Calculated properties

We ran WC on KNbO₂ in P6₃/mmc and found that its directionally averaged hole effective mass (harmonic mean) is 0.529 mₑ.
We ran LDA+SOC on sodium azide in R3̄m and found that its directionally averaged hole effective mass (harmonic mean) is 2.440 mₑ.
When NaTlS2 in R-3m is calculated with r2SCAN+rVV10, the directionally averaged hole effective mass (harmonic mean) is 0.782 mₑ.
When YAlN₂ in P3m1 is calculated with DFT-PBE, the directionally averaged hole effective mass (harmonic mean) is 1.891 mₑ.
When fluorite-type mercuric fluoride (external pressure of 1.5 GPa) is calculated with TPSS, the directionally averaged hole effective mass (harmonic mean) is 2.437 mₑ.
We ran WC on B3 aluminum phosphide and found that its directionally averaged hole effective mass (harmonic mean) is 0.344 mₑ.
When CsBiSe2 in R-3m is calculated with DFT-r2SCAN (remark: doubtful), the directionally averaged hole effective mass (harmonic mean) is 0.699 mₑ.
When cubic boron arsenide in F4̄3m (-1.6% (111) biaxial strain) is calculated with optB88-vdW, the directionally averaged hole effective mass (harmonic mean) is 0.241 mₑ, the elastic strain energy is 7.999 meV atom⁻¹ and the mean in-plane normal stress in the tension-positive convention is -5.911 GPa.
When MgBeSe₂ in P3m1 is calculated with DFT-PBE, the directionally averaged hole effective mass (harmonic mean) is 0.505 mₑ.
We ran rSCAN on Ga2AlN3 in P3m1 and found that its directionally averaged hole effective mass (harmonic mean) is 0.486 mₑ.
When zircon-type lutetium phosphate is calculated with WC, the directionally averaged hole effective mass (harmonic mean) is 2.774 mₑ.
We ran DFT-r2SCAN on zinc-blende aluminum arsenide (-2.4% (110) biaxial strain) and found that its directionally averaged hole effective mass (harmonic mean) is 0.277 mₑ, its elastic strain energy is 13.75 meV atom⁻¹ and its mean in-plane normal stress in the tension-positive convention is -4.042 GPa.
When layered LiCoO2 in R-3m (-3% biaxial strain in the (10-10) plane) is calculated with DFT-r2SCAN (remark: doubtful), the directionally averaged hole effective mass (harmonic mean) is 3.772 mₑ.
We ran r2SCAN+D3(BJ) on rock-salt BaS in Fm-3m (-1% biaxial strain in the (001) plane) and found that its directionally averaged hole effective mass (harmonic mean) is 0.582 mₑ, its elastic strain energy is 2.862 meV atom⁻¹ and its mean in-plane normal stress in the tension-positive convention is -1.260 GPa.
When ordered Mg₀.₅Zn₀.₅O in P4/mmm (strained +1.5% in shear between [001] and [100]) is calculated with PBE+D3(BJ) (remark: doubtful), the directionally averaged hole effective mass (harmonic mean) is 0.756 mₑ.
When wurtzite MgSe in P63mc is calculated with DFT-PBEsol, the directionally averaged hole effective mass (harmonic mean) is 0.483 mₑ.
We ran DFT-r2SCAN on carbon in Fd3̄m (+1.6% biaxial (001) strain at constant perpendicular cell length) and found that its directionally averaged hole effective mass (harmonic mean) is 0.314 mₑ, its elastic strain energy is 9.906 meV atom⁻¹ and its mean in-plane normal stress in the tension-positive convention is 18.50 GPa. Measurements on C (diamond, Fd-3m) find a hole mass of 1.1 m_e (single crystal, 1e+16 carriers per cm³, 300 K, type IIb, p-type, optical).
We ran PBE+D3(BJ) on ordered Ga₀.₅Al₀.₅P in R3m (at the lattice parameters of GaAlAs₂) and found that its directionally averaged hole effective mass (harmonic mean) is 0.208 mₑ.
We ran DFT-PBE on rock-salt calcium sulfide (external pressure of 3 GPa) and found that its directionally averaged hole effective mass (harmonic mean) is 0.489 mₑ, its shear modulus (VRH average) is 43.73 GPa, its Young's modulus (Voigt–Reuss–Hill average) is 108.4 GPa, its C11 is 153.5 GPa and its C12 is 27.07 GPa.
When BN in F-43m (+1% biaxial strain in the (110) plane) is calculated with mBJ, the directionally averaged hole effective mass (harmonic mean) is 0.557 mₑ.
We ran PBE+D4 on defect chalcopyrite zinc gallium telluride in I4̄ and found that its directionally averaged hole effective mass (harmonic mean) is 0.207 mₑ.
When antifluorite Na2Se in Fm-3m is calculated with DFT-PBE (remark: doubtful), the directionally averaged hole effective mass (harmonic mean) is 0.765 mₑ.
We ran DFT-PBEsol on ordered Ga₀.₅Al₀.₅N in P3m1 and found that its directionally averaged hole effective mass (harmonic mean) is 0.686 mₑ, its shear modulus (VRH average) is 112.4 GPa, its Young's modulus (Voigt–Reuss–Hill average) is 283.1 GPa, its C11 is 362.0 GPa and its C12 is 132.3 GPa.
When HfSnO₄ in I4₁md is calculated with r2SCAN+rVV10, the directionally averaged hole effective mass (harmonic mean) is 1.719 mₑ.
When CsO₃Cl in R3m (at the lattice parameters of RbO₃Cl) is calculated with MS2, the directionally averaged hole effective mass (harmonic mean) is 1.967 mₑ.
We ran DFT-r2SCAN on In₂GaP₃ in I4̄m2 (at the lattice parameters of In₂AlP₃) and found that its directionally averaged hole effective mass (harmonic mean) is 0.187 mₑ.
When rubidium telluride in Fm3̄m (at the lattice parameters of Rb₂Se) is calculated with DFT (LDA) (remark: doubtful), the directionally averaged hole effective mass (harmonic mean) is 1.629 mₑ.
We ran DFT-PBE on B₃P₂Sb in I4̄m2 and found that its directionally averaged hole effective mass (harmonic mean) is 0.260 mₑ.
When lead titanate in P4mm (external pressure of 12 GPa) is calculated with DFT-PBE, the directionally averaged hole effective mass (harmonic mean) is 0.431 mₑ.
We ran DFT-PBEsol on ceria (CeO2) in Fm-3m (+1.5% biaxial strain in the (001) plane) and found that its directionally averaged hole effective mass (harmonic mean) is 1.395 mₑ, its elastic strain energy is 6.662 meV atom⁻¹ and its mean in-plane normal stress in the tension-positive convention is 5.751 GPa.
We ran DFT-PBEsol on LiPN2 in I-42d (+1% uniaxial strain along [100]) (remark: doubtful) and found that its directionally averaged hole effective mass (harmonic mean) is 1.192 mₑ.
When 3C-silicon carbide (uniaxial strain ε = -3% along [001]) is calculated with DFT-PBEsol, the directionally averaged hole effective mass (harmonic mean) is 0.489 mₑ, the elastic strain energy is 9.364 meV atom⁻¹ and the uniaxial stress (tension positive) is -8.941 GPa. Experimentally, unstrained SiC (3C, F-43m) has a hole mass of 0.45 m_e.